GaInSSe2 monolayer of the α-In2Se3 structure type, stacked Se-Ga-S-In-Se upward from the bottom, reversed form (fourfold metal above) on the polar form's lattice, polar form being the one with its fourfold metal below | r2SCAN+rVV10 (remark: not checked against measurements) | energy relative to the polar phase 598.90 meV per 5-atom cell | electrostatic potential difference (top vacuum minus bottom vacuum) 1.229 V
an α-In2Se3-type monolayer of AlInSe3 (Se-Al-Se-In-Se from the bottom), the polar form is the one with its fourfold metal below, in a form with sixfold metals and the middle anion off-centre, on its own relaxed lattice | DFT-PBEsol (remark: not checked against measurements) | energy relative to the polar phase -7.39 meV per 5-atom cell
α-In2Se3-type Ga2S2Se monolayer ordered S-Ga-Se-Ga-S upward, in a form with sixfold metals and the middle anion off-centre, on the polar form's lattice | DFT (LDA) (remark: not checked against measurements; the gap closes away from the polar form, so it's sensitive to the k-mesh) | energy relative to the polar phase 57.14 meV per 5-atom cell
α-In2Se3-type AlInS3 QL, atomic order S-Al-S-In-S (bottom first), energy zero: polar form, fourfold metal down, structure: AbCaB, sixfold metals, middle anion centred, lattice of the polar form | DFT-r2SCAN (remark: not checked against measurements) | energy relative to the polar phase 410.83 meV per 5-atom cell